Computed values

Calculations on a two-dimensional crystal of Cl2Cu (ε_biax = +0.5% in plane) with PBE yield a mean nearest-neighbour distance of 2.285 Å, a vertical distance between the top and bottom atoms of 2.736 Å, a shortest center-to-vertex distance in the Cu coordination polyhedron of 2.285 Å and a longest center-to-vertex distance in the Cu coordination polyhedron of 2.285 Å. Calculations on O5TiW [I4mm] (at p = 6 GPa) with LDA (remark: doubtful) yield a mean nearest-neighbour distance of 1.821 Å. Calculations on tetragonal O3RuSr [I4/mcm] (uniaxially strained by +1.5% along [100], zero transverse strain) with PBEsol yield a mean nearest-neighbour distance of 2.093 Å, a shortest center-to-vertex distance in the O coordination polyhedron of 1.978 Å and a longest center-to-vertex distance in the O coordination polyhedron of 1.986 Å. Calculations on Hf2KO6Y [Fm-3m] (fixed KLaHf2O6 cell) with PBE yield a mean nearest-neighbour distance of 2.242 Å and an Y-site bond length averaged over the 12 nearest neighbours of 2.928 Å. With PBEsol, we obtain for Zr4Al2CN [P-3m1] (+2.4% biaxial strain in the (0001) plane, other dimensions held) a mean nearest-neighbour distance of 2.475 Å, a shortest center-to-vertex distance in the Zr coordination polyhedron of 2.281 Å and a longest center-to-vertex distance in the Zr coordination polyhedron of 2.299 Å. With PBEsol, we obtain for BiO6Sr2Ta [R-3] (+3% (0001) biaxial strain, out-of-plane dimension fixed) a mean nearest-neighbour distance of 2.166 Å, a shortest center-to-vertex distance in the Ta coordination polyhedron of 2.018 Å and a longest center-to-vertex distance in the Ta coordination polyhedron of 2.018 Å. Calculations on a two-dimensional crystal of GeO2Sr with PBE yield a mean nearest-neighbour distance of 2.021 Å, a vertical distance between the top and bottom atoms of 2.619 Å, a lattice parameter a of 4.877 Å, a unit-cell edge length b of 5.020 Å and a Sr-site bond length averaged over the 3 nearest neighbours of 2.494 Å. With rVV10, we obtain for ordered SnCd3Se2.5Te1.5 [Pm] (fixed Sn2Ge6Se5Te3 cell) a mean nearest-neighbour distance of 2.897 Å and a Cd-site bond length averaged over the 3 nearest neighbours of 2.930 Å.